Simulation summary

At the HSE06 ΔSCF on r2SCAN geometries level, an O atom (neighbours Ga at 1.81 Å (which has 4 O), Zn at 1.93 Å (4 O), In at 2.04 Å (5 O)) in low-density non-crystalline InGaZnO4 (mass density 5.24 g/cm³) (quenched, defect-free, sample ID 5) (remark: not checked against measurements; a learned potential made the glass) shows an O 1s BE shift vs. mean O BE of the defect-free film of -0.53 eV.